Calculated properties

Task: estimate the r2SCAN+D3(BJ)+SOC result for Sb_P in Cu2PS4 (I-42m) (1 in 8) (remark: doubtful: it includes the strain energy of another functional's geometry).
Answer: ΔE_sub 1.02 eV

Q: What does vdW-DF2 give for Nb_Sc in ScPtGa (P-6m2) (1 in 12) (remark: doubtful: it includes the strain energy of another functional's geometry)?
A: The ΔE_sub is 1.53 eV.

Task: estimate the SevenNet-l3i5 (machine-learned potential) result for F_O (site 3 of 6) in α-CuI2O6 (1 in 24).
Answer: ΔE_sub -1.29 eV

Task: estimate the PBEsol result for B substituting for C (site 3 of 3) in Ti4TaAl2C3 (R3m) (1 in 12).
Answer: ΔE_sub 1.49 eV

Q: What does SevenNet-l3i5 (machine-learned potential) give for Bi_Nb (site 1 of 2) in ZrNb2MoS8 (P3m1) (1 in 6) (remark: doubtful: it includes the strain energy of another functional's geometry)?
A: The ΔE_sub is 3.94 eV.

Q: What does HSE06 give for Ti_Y (8-fold site) in Y3Pd2Ga (P4/mmm) (1 in 12) (remark: doubtful: it includes the strain energy of another functional's geometry)?
A: The ΔE_sub is 1.50 eV.

Q: What does r2SCAN give for Se_O (next to 2 Sb and 1 Sc) in ScSbO4 (C2/c) (1 in 16)?
A: The ΔE_sub is 4.93 eV.

Task: estimate the r2SCAN result for Cr substituting for Mo in SrMo6Se8 (R-3) (1 in 12).
Answer: ΔE_sub 0.64 eV

Q: What does BEEF-vdW give for Ni_Ag (site 2 of 3) in Ag2Cu (P-3m1) (1 in 24) (remark: doubtful: it includes the strain energy of another functional's geometry)?
A: The ΔE_sub is 0.63 eV.

Task: estimate the PBEsol result for W substituting for Hf (8-fold site) in Hf5Ge3 (P63/mcm) (1 in 20).
Answer: ΔE_sub 0.99 eV

Task: estimate the r2SCAN result for Cu_Ag (site 2 of 2) in AgAl5 (P3m1) (1 in 8).
Answer: ΔE_sub -0.07 eV

Task: estimate the PBEsol result for Ga substituting for Al (13-fold site) in Mn3Al10 (P63/mmc) (1 in 20).
Answer: ΔE_sub 0.22 eV

Task: estimate the PET-MAD-S 1.6 (machine-learned potential) result for In_Ga (8-fold site) in Y3Ir2Ga9 (C2/m) (1 in 18).
Answer: ΔE_sub 0.31 eV

Task: estimate the WC result for O_N (site 3 of 4) in In3N2P (P1) (1 in 8) (remark: doubtful: it includes the strain energy of another functional's geometry).
Answer: ΔE_sub -2.07 eV

Q: What does PBEsol give for Cl_Te in Cu3NbS2Te2 (Cmm2) (1 in 8)?
A: The ΔE_sub is 0.35 eV.

Task: estimate the PBEsol result for Pb substituting for In (site 1 of 5) in In5Ga3P8 (P1) (1 in 10).
Answer: ΔE_sub 1.57 eV

Task: estimate the vdW-DF3-opt1 result for Ba_La in La2BiS (R-3m) (1 in 14) (remark: doubtful: it includes the strain energy of another functional's geometry).
Answer: ΔE_sub 0.41 eV

Q: What does r2SCAN give for Cu_Mg in MgZrRuRh (P4mm) (1 in 8)?
A: The ΔE_sub is 1.26 eV.

Q: What does MACE-MPA-0 (machine-learned potential) give for Se substituting for O (6-fold site) in hexagonal La2O3 (P-3m1) (1 in 18)?
A: The ΔE_sub is 3.00 eV.

Q: What does r2SCAN+SOC give for W_Nb in HfNb2C3 (P-3m1) (1 in 8)?
A: The ΔE_sub is 1.72 eV.

Task: estimate the r2SCAN+SOC result for N_C in Ti3AuC (Cmcm) (1 in 6) (remark: doubtful: it includes the strain energy of another functional's geometry).
Answer: ΔE_sub -1.96 eV

Q: What does r2SCAN+rVV10 give for In_Cr in Ba2ZrCrO6 (Fm-3m) (1 in 4)?
A: The ΔE_sub is 2.44 eV.

Task: estimate the PET-OMat-S (machine-learned potential) result for Ru_Ti in B1 TiC (1 in 16).
Answer: ΔE_sub 2.96 eV

Q: What does HSE06 give for Cl_C (site 1 of 2) in 4H-SiC (P63mc) (1 in 16) (remark: doubtful: it includes the strain energy of another functional's geometry)?
A: The ΔE_sub is 5.34 eV.